{"compound": "cubic Tm6Cu16Al7", "space_group": "Fm-3m", "method": "r2SCAN meta-GGA", "Tm 5d orbital occupancy per atom": 2.3, "band center ε_5d − EF of occupied Tm states [eV]": -2.22, "Cu 3d orbital occupancy per atom": 9.7, "band center ε_3d − EF of occupied Cu states [eV]": -3.40, "Al 3p orbital occupancy per atom": 2.8, "band center ε_3p − EF of occupied Al states [eV]": -3.05}